Simulation summary

reaction CH3NC* + O* → CH2NC* + OH* on the Mo(111) surface by optB88-vdW//rev-vdW-DF2 (remark: not checked against measurements) → energy of reaction with all species adsorbed separately 0.57 eV
the reaction RuCp(CO)* → Ru(CO)* + (Cp)* on Ru(10-11) by r2SCAN+rVV10//rev-vdW-DF2 (remark: this method puts whole depositions too far uphill) → energy of reaction with all species adsorbed separately -0.17 eV
reaction CuO(dmap)* → CuO* + dmap* on Cu(111), dmap: 1-dimethylamino-2-propoxide by r2SCAN+rVV10//rev-vdW-DF2 (remark: this method puts whole depositions too far uphill) → energy of reaction with all species adsorbed separately 0.58 eV
the reaction IrCl(CO)3* → Ir(CO)3* + Cl* on Ir(111) by rev-vdW-DF2 (remark: this method puts whole depositions too far uphill) → energy of reaction with all species adsorbed separately -0.18 eV
reaction NbCp(CO)4* → Nb(CO)4* + (Cp)* on Si-terminated NbSi2(10-12) by rev-vdW-DF2 (remark: this method puts whole depositions too far uphill; the surface itself rearranges) → energy of reaction with all species adsorbed separately -0.61 eV
SiFI2_ads → SiFI_ads + I_ads on silicon-terminated NiSi2(111) by RPBE//rev-vdW-DF2 (remark: not checked against measurements) → energy of reaction with all species adsorbed separately -0.08 eV
surface reaction SiI2CH3(a) → SiICH3(a) + I(a) on the Si termination of hexagonal MoSi2(10-11) by r2SCAN+rVV10//rev-vdW-DF2 (remark: not checked against measurements; the surface itself rearranges) → energy of reaction with all species adsorbed separately -0.91 eV
bare TiN(100), reaction CF3C2H4SH → C3H4F3S* + H* (by C-H scission, with the H going to the surface's N), 1.16 nm² cell by r2SCAN+rVV10 (remark: not checked against measurements) → reaction energy to the adsorbed products relative to the separated reactants (annealed surface) -0.42 eV
a-HfO2 (6.7 OH/nm²), reaction [C6H13S]* + Hf(NMe2)4 → NMe2* + [C6H13S]Hf(NMe2)3 (Hf(NMe2)4 = tetrakis(dimethylamido)hafnium) at a full inhibitor layer of hexanethiol (bound by HexSH + OH* → C6H13S* + H2O; 4.2 per nm²), in-plane cell area 1.19 nm² by ωB97M-V//r2SCAN+rVV10 (remark: not checked against measurements; in the adsorbed product the ligand only bridges to the surface; one patch of a glass that a learned potential made) → adsorbed-product state energy with respect to the isolated reactants 0.94 eV
amorphous SiO2 with 4.1 OH per nm², reaction [C6H4N3]* + Ru(tmm)(CO)3 → [C6H4N3]Ru(tmm)(CO)2* + CO (Ru(tmm)(CO)3 = tricarbonyl(trimethylenemethane)ruthenium) at a full inhibitor layer of benzotriazole (bound by benzotriazole + OH* → C6H4N3* + H2O; 2.1 per nm²), 1.45 nm² cell by ωB97M-V//r2SCAN+rVV10 (remark: not checked against measurements; one patch of a glass that a learned potential made; the separated products may be too high; the slab has a lower form) → reaction energy from the separated reactants to the separated products 0.07 eV
bare Ge(100), with buckled dimers (p(2×2)), etch step (*Ge)2(*GeBr)GeBr → (*Ge)2GeBr2 + *Ge (Br moving from its neighbour; once the site has reacted with 1 Br2), 1.28 nm² cell by r2SCAN+rVV10 (remark: not checked against measurements; other bonds change too; the product isn't quite the equation's) → reaction energy 0.28 eV
otherwise clean Si0.5Ge0.5(001)-2×1, strained to the lattice of Si (−2.0%), reaction BH* → B* + H* (decomposition of an adsorbed fragment; the group's H moves to a surface Si atom that is two bonds from its site) bridging the two atoms of one dimer (Si and Si), 2.36 nm² cell by RPBE//r2SCAN+rVV10 (remark: not checked against measurements; one random arrangement of the alloy) → reaction energy (negative = exothermic) 0.66 eV, ΔE_r to the product at the lowest-energy site found 0.46 eV
the reaction SiHN(CH3)2* → SiN(CH3)2* + H* on Si-terminated tetragonal WSi2(112) by rev-vdW-DF2 (remark: not checked against measurements; the surface itself rearranges) → energy of reaction with all species adsorbed separately -0.02 eV
Al(N(CH3)2)* → Al* + N(CH3)2* on Al-terminated Al3Ti(110) by rev-vdW-DF2 (remark: this method puts whole depositions too far uphill) → energy of reaction with all species adsorbed separately -0.17 eV
SiI2OH* → SiI2* + OH* on Si-terminated Mo3Si(110) by rev-vdW-DF2 (remark: not checked against measurements) → energy of reaction with all species adsorbed separately 0.40 eV
CH3N* → CH2N* + H* on Al/Ir-terminated IrAl(110) by RPBE//rev-vdW-DF2 (remark: not checked against measurements) → energy of reaction with all species adsorbed separately -0.16 eV